First-principles data

## the gas-phase ion-pair formation e⁻ + CBrI → CBr⁺ + I⁻ + e⁻
PBE0-D3(BJ)//ωB97X-D3(BJ) results
remark: not checked against measurements
reaction threshold energy from thermochemistry at 0 K: 8.04 eV

## gaseous AcOnBu, name: butyl acetate
ωB97X-D3(BJ) results
zero point energy (ZPE): 4.802 eV

## 4H-silicon carbide, Si-on-C antisite, 4H polytype, charge +1, spin 1/2, on the quasi-cubic site of C, about C1 symmetry, nucleus: Si with 3 C at 1.85 to 1.87 Å and 1 Si at 2.22 Å, 2.22 Å from the atom with the most spin
HSE06 results
remark: the isotropic part lacks core polarization
isotropic hyperfine interaction with the ²⁹Si nucleus: -2.54 MHz
axial component b of the ²⁹Si hyperfine tensor (A∥ = a + 2b): -18.9 MHz

## gas-phase dissociation n-C5H12⁺ → CH3CHCH2CH2CH3⁺ + H, parent molecule: pentane
ωB97M-V//ωB97X-D3(BJ) results
remark: not checked against measurements
D(0 K): 1.11 eV

## wurtzite AlN with Li on 4.17% of the cation sites and V on 4.17% of the cation sites, stress-free, one quasi-random Al44Li2V2N48 cell, single domain
PBEsol results
remark: not checked against measurements
C11: 348 GPa
C12: 132 GPa
C13: 107 GPa
C33: 311 GPa
C44: 103 GPa

## the gas-phase reaction Sc(tBu)3 → Sc(tBu)2 + tBu
r²SCAN-D4//PBE0-D3(BJ) results
remark: not checked against measurements
bond dissociation enthalpy at 298 K: 235.1 kJ/mol

## amorphous SiO2 surface bearing 4.1 OH groups per nm², reaction O-[C4H12NSi]* + HfI4 → O-HfI3* + [C4H12NSi]I at a full inhibitor layer of bis(dimethylamino)dimethylsilane (bound by SiMe2(NMe2)2 + H* → SiC4H12N* + C2H7N; 2.1 per nm²), 1.45 nm² cell, gas at 10 Pa
transition-state theory on optB88-vdW//r²SCAN+rVV10 results
remark: not checked against measurements; one patch of a glass that a learned potential made; the slab has a lower form; with estimated vibrations
lg(k/s⁻¹) for the reaction starting from the adsorbed state, 250 °C: -2.6

## a Si dangling bond (backed by two Si and one O) near the interface of Al2O3 on Si(001), 0.6 Å into the Si from interface 1, the upper (001) face of Si against Al2O3, total charge 0, reaction: Si-H + H2O → Si-OH + H2
r²SCAN+rVV10 + transition-state theory with a kT/h prefactor results
remark: one path at one site in one model; not checked against measurements
log10(k_forward [s⁻¹]), ZPE included, at 125 °C: -2.8
log10(k_forward [s⁻¹]), ZPE included, at 400 °C: 3.8
decadic logarithm of the ZPVE-corrected rate constant of the reverse reaction in s⁻¹ at 125 °C: -4.0
decadic logarithm of the ZPVE-corrected rate constant of the reverse reaction in s⁻¹ at 400 °C: 3.2

## the reaction RuO4* → RuO3* + O* on Ru(0001) precovered with 7.9 NH per nm², 1.02 nm² cell
optB88-vdW//rev-vdW-DF2 results
remark: the same calculation in rev-vdW-DF2 missed its lab check on clean surfaces' barriers; the layer rearranges into a higher form than its reference, and a lower one may exist; the top lies below the separated reactants or products
apparent activation barrier, referenced to the gas-phase reactant: -3.51 eV

## InAs (F-43m) with Mg on 3.12% of the In sites (5.6×10²⁰ cm⁻³), periodic array of neutral dopants, at the undoped r2SCAN+rVV10 lattice, no spin-orbit coupling
HSE06 on r²SCAN geometries results
remark: this method missed its lab check
computed ΔE_g on doping (host-like band edges): 0.054 eV

## the reaction Mo(NH2)(CO)4* → Mo(NH)(CO)4* + H* on Mo/N-terminated β-Mo2N(001)
r²SCAN+rVV10//rev-vdW-DF2 results
remark: this method puts whole depositions too far uphill
energy change of the surface reaction, each species adsorbed on its own: 0.01 eV

## OSG (SiCOH) with two methyl groups per three Si atoms (modeled as Si27C18O45H54), reaction Si-O + NH3 → Si-NH2 + H-O of one molecule with one Si-O bond, at one 1.61 Å bond picked as typical, with the attacked Si bonded to 4 O, and the leaving O to 2 Si at an angle of 145° to the bond
r²SCAN+rVV10 results
remark: the glass is a bond-switching model
ZPE correction to the energy of the reactant complex (relative to the isolated molecule and pristine glass): 0.05 eV
ZPE correction to the TS energy (relative to the gas-phase molecule and the empty glass): 0.00 eV
ΔZPE of reaction (vs. free molecule + bare glass): 0.08 eV

## Ag_4 on clean Ta-terminated θ-TaN(0001), lowest flat-lying form
PBEsol results
minimum Ag–Ag distance within the cluster: 2.91 Å
shortest interatomic distance to Ta in the surface: 2.75 Å
Bader charge transfer from the cluster to the support (positive when the cluster loses electrons): -1.45 e
total Hirshfeld spin moment of the cluster: 0.0 μB
energy to detach the cluster from the support with its shape held frozen (positive if bound): 9.10 eV

## gaseous InCl(OiPr), name: chloro(isopropoxo)indium
binary-encounter-Bethe (BEB) theory on Hartree-Fock orbitals with an ωB97M-V threshold results
remark: not checked against measurements
maximum total ionisation cross section by electron impact: 16.1 Å²
electron ionization (EI) cross-section peak energy: 78 eV

## stack of MoSe2, WSe2 and WSe2 (bottom to top) in AbA BcB AbA stacking, sites lettered from the bottom, anions in capitals, strained to a common lattice
r²SCAN+rVV10 results
remark: not checked against measurements
sheet density of electrons donated by layer 1 to layer 2 above: 0.32 ×10¹² cm⁻²
sheet density of electrons donated by layer 2 to layer 3 above: -1.34 ×10¹² cm⁻²

## the gas-phase dissociative ionization e⁻ + SnMe(NH2)3 → Sn(NH2)3 + CH3⁺ + 2 e⁻
ωB97M-V//ωB97X-D3(BJ) results
remark: not checked against measurements
reaction threshold energy from thermochemistry at 0 K: 12.55 eV

## gaseous BiH3, name: bismuth trihydride
ωB97M-V//ωB97X-D3(BJ) results
remark: not checked against measurements; the ion is at best metastable
adiabatic electron affinity: -0.38 eV
VDE of the anion: 0.71 eV

## pristine Si(001)(2×1), band of the symmetric C-H stretch of CH3 bonded to Si (one mode per cell) at the reacting site after the step SiH3CH3(g) → SiH2CH3* + H* (at the two atoms of one dimer (bare Si and bare Si)), 2.4 nm² cell
rev-vdW-DF2 results
remark: the product may have lower forms
⟨d⟩ of the stretching bonds: 1.102 Å

## bare tungsten(110), AlCl3 adsorbed on a full inhibitor layer of butanethiol (bound by BuSH → C4H9* + S* + ½ H2; 2.7 per nm²), 1.48 nm² cell, gas at 10 Pa
transition-state theory on r²SCAN+rVV10 results
remark: not checked against measurements; the inhibitors move aside, over an unknown barrier; with estimated vibrations
log10 of the equilibrium fractional coverage by the intact molecule at 250 °C, ignoring reactions: 0.0

## amorphous HfO2 surface bearing 6.7 OH groups per nm², reaction O-H* + HfCp(NMe2)3 → O-Hf(C5H5)(NMe2)2* + HNMe2 (HfCp(NMe2)3 = (cyclopentadienyl)tris(dimethylamido)hafnium) at a full inhibitor layer of pyrrole (bound by pyrrole + OH* → C4H4N* + H2O; 3.3 per nm²), less one molecule per cell,, 1.19 nm² cell, gas at 10 Pa
transition-state theory on ωB97M-V//r²SCAN+rVV10 results
remark: not checked against measurements; a spectator ligand has slipped on or left its metal; an unconfirmed saddle; one patch of a glass that a learned potential made; the separated products may be too high; with estimated vibrations
log10(r_net / s⁻¹) per site at 150 °C, competing reactions neglected: -6.4
log10(r_net / s⁻¹) per site at 250 °C, competing reactions neglected: -4.9
log10(r_net / s⁻¹) per site at 350 °C, competing reactions neglected: -5.1

## a free-standing (112) film of 8 cation layers cut from tetragonal (P42/nmc) ZrO2, indexed on a 3.6 × 3.6 × 5.2 Å cell, at -1.5% biaxial strain, bare
one-shot HSE06 on r²SCAN+rVV10 orbitals and geometries results
remark: not checked against measurements
surface formation energy (mean of both faces, relative to the equally strained crystal): 1.54 J m-2
total energy referenced to the zero-strain bulk monoclinic phase (space group P21/c): 540.1 meV per cation
bulk energy change from the unstrained monoclinic (P21/c) phase to the parent crystal at the slab's strain: 107.8 meV per cation

## SiO2 over Si3N4, N atom (bonded to 2 Si at 1.62 Å with an angle of 128°; 3.5 Å from the defect's centre; 3.7 Å into the amorphous Si3N4 from the interface) at an N vacancy (charge -1; 5.8 Å into the amorphous Si3N4 from the interface) in a stack
HSE06 results
remark: one small model of the interface
IAO atomic charge of nitrogen in the electronic ground state: -1.20 e

## H2S over fluorinated c-In2O3(111) (bixbyite, 10.1 F per nm²), coverage 0.56 per nm², intact
RPBE-D3//r²SCAN+rVV10 results
remark: not checked against measurements; one of several forms of this termination; a bond of the surface opens
adsorption energy, defined as E(adsorbate/surface) − E(surface) − E(free adsorbate): -0.93 eV

## InGaZnO4 (amorphous, low density, 5.24 g/cm³), O atom (bonded to 2 In and 1 Zn; 3.30 Å from the defect) at an O vacancy holding one H (charge -1; as H on metal; the missing O was bonded to 2 Ga and 1 Zn; nearest metals Zn at 1.5 Å, Ga at 1.7 Å, Ga at 2.1 Å, In at 3.3 Å and In at 3.8 Å)
HSE06 on r²SCAN geometries results
remark: such values missed their lab check; a learned potential made the glass; metals trap two of the electrons, and in HSE06 such forms are almost never as stable as charge +1
¹⁷O quadrupolar coupling constant C_Q: 3.73 MHz

## AlOF in amorphous form, reaction AlBr* + F* + HBr(g) → AlBr2* + HF(g) at a top Al atom (originally bonded to 4 F and 2 O), in a rebuilt form of the surface, 1.39 nm² cell
RPBE//r²SCAN+rVV10 results
remark: not checked against measurements; a state may be metastable; one site of one small amorphous model
ΔE_rxn for the ligand-uptake step: 0.70 eV

## fluorinated ZnO(10-10) in the wurtzite structure, 11.9×10¹⁴ F/cm², ligand transfer F* + NbCl5 → Cl* + NbFCl4, which hands Cl to a top Zn atom (originally bonded to 4 F and 1 O), 1.34 nm² cell
transition-state theory on r²SCAN+rVV10 results
remark: this method missed its lab check on barriers; a higher saddle may lie on the way; a ligand has nearly transferred in the adsorbed state; a lower path may exist; much of the barrier may be the way back from a partly reacted state; the products lie above the transition state; the surface is metastable, as it has a lower form
base-10 logarithm of the forward rate constant in s⁻¹ at 150 °C, with the adsorbed state as the initial state: 9.3
base-10 logarithm of the forward rate constant in s⁻¹ at 250 °C, with the adsorbed state as the initial state: 10.0
base-10 logarithm of the forward rate constant in s⁻¹ at 350 °C, with the adsorbed state as the initial state: 10.4

## reaction Ru(EtCp)2(g) + 1/2 [AlH(CH3)2]3(g) → RuAl(s) + 1/2 Al(CH3)3(g) + 2 cyclo[C(CHCH3)CHCHCHCH](g) + H2(g) + 3/2 CH4(g)
rev-vdW-DF2 results
remark: this method missed its lab check, putting depositions too far uphill
reaction energy without zero-point or thermal corrections: 0.80 eV
reaction Gibbs energy at 200 °C with all gaseous species at partial pressures of 1 bar: -1.89 eV
reaction Gibbs energy at 300 °C with all gaseous species at partial pressures of 1 bar: -2.40 eV
reaction Gibbs energy at 400 °C with all gaseous species at partial pressures of 1 bar: -2.90 eV

## polar orthorhombic (Pca21) HfO2 with Y on 12.5% of the cation sites and compensating vacancies on 3.12% of the O sites, stress-free, one quasi-random Hf28Y4O62 cell, uniform polarization reversal with oxygen crossing the cation planes, through Pbcm
r2SCAN results
remark: the same calculation in r2SCAN+rVV10 missed its lab check; real films switch at far lower fields
forward-switching intrinsic E_c, from the steepest gradient of the energy–polarization path: 23.9 MV/cm
homogeneous-switching coercive field from the path's steepest slope, backward: 30.7 MV/cm

## polar Pca2₁ phase of Hf0.75Zr0.25O2 with 6.25 cat.% Sr and compensating vacancies on 3.12% of O sites, stress-free, one quasi-random Hf23Zr7Sr2O62 cell
LDA results
remark: not checked against measurements
lattice constant a: 5.213 Å
cell length b: 4.990 Å
cell length c: 5.054 Å

## amorphous multicomponent oxide with In, Ga and Zn cations in a mole ratio of 2:1:1, O atom (bonded to 2 In and 1 Ga at 1.87 to 2.14 Å), defect-free, quenched sample 7
LAK on r²SCAN geometries results
remark: such values missed their lab check; a learned potential made the glass
¹⁷O quadrupolar coupling constant C_Q: 5.45 MHz

## Ti3AlC(001)/m-HfO2(001)/Ti3AlC(001) MIM structure, Ti atom (bonded to 1 O at 2.32 Å, 3 Al at 2.73 to 3.07 Å and 4 Ti at 2.89 to 3.00 Å; 2.3 Å from the defect's centre; 0.3 Å outside the electrode's outer plane) at a C vacancy (2.0 Å into the electrode from the electrode's outer plane) in a stack
r²SCAN ΔSCF results
remark: atoms' shifts narrowly missed their lab check; one small model of the interface; the stack's own moments are left out
Ti 2p3/2 core-level binding energy referenced to E_F and calibrated against one experimental peak: 454.41 eV
Ti 2p binding energy shift with respect to the average peak position within the electrode without the defect: 0.23 eV

## alpha-aluminum, migration of the Mo_Al–V_Al pair, path: the lowest for long-range travel
PBEsol results
remark: this method missed its lab check
lowest eigenvalue of the saddle-point elastic dipole tensor relative to the orientation-averaged ground state (positive for lattice expansion): -3.6 eV
middle principal value of the elastic dipole difference between the transition state and the orientational average of the ground state, positive for expansion: 1.0 eV
max. principal value of the migration dipole tensor, transition state minus orientational average of the ground state (> 0 for expansion): 7.0 eV